DFT results

We ran HSE06 on interstitial H near the interfaces of the Si(001)/SiO<sub>2</sub>/HfO<sub>2</sub> stack (0.7 Å on the Si side of interface 1, the top Si(001) face under SiO<sub>2</sub>, coordinated by 2 Si at charge +1 and by 1 Si at charge -1) (remark: one site in one model) and found that its total spin magnetization in charge state 0 is 1 μ_B, its nearest-neighbor distance of the H atom, to Si, charge state 0 is 1.506 angstrom, its IAO charge on the hydrogen atom (q = 0) is -0.16 e and its highest Hirshfeld atomic spin density, on Si, q = 0 is 0.40 μ_B.
We ran HSE06 on the W_In-H complex near the amorphous Al<sub>2</sub>O<sub>3</sub>/bixbyite In<sub>2</sub>O<sub>3</sub>(001) interface (site in bixbyite In<sub>2</sub>O<sub>3</sub>, depth 0.9 Å, origin at interface 1) (remark: one site in one model; the passivant doesn't stay bonded at the defect; its depth differs with its charge) and found that its total spin magnetization in charge state +4 is 0.00 μ_B.
When a Si vacancy near the interface of SiO2 on the polar faces of 4H-SiC (model 4) (3.8 Å into the 4H-SiC from interface 2, the C face, (000-1), of 4H-SiC against SiO2, at a site bonded to 4 C) is calculated with HSE06 (remark: one site in one model; the defect moves or rebonds away from this site), the total spin magnetization in charge state 0 is 2 μ_B, the smallest C-C interatomic distance across the vacant site (charge state 0) is 1.56 angstrom and the highest Hirshfeld atomic spin density, on C, q = 0 is 0.48 μ_B.
When an N dangling bond (backed by two Si and one Ga) near the interface of Si<sub>3</sub>N<sub>4</sub> on the polar faces of Al<sub>0.25</sub>Ga<sub>0.75</sub>N (1.1 Å into the amorphous Si3N4 from interface 1, the metal face, (0001), of Al0.25Ga0.75N against Si3N4) is calculated with HSE06 (remark: one site in one model), the total spin magnetization in charge state -1 is 0.00 μ_B, the nearest-neighbor distance of the N atom, to Si, charge state -1 is 1.729 angstrom and the IAO charge on the nitrogen atom (q = -1) is -1.08 e.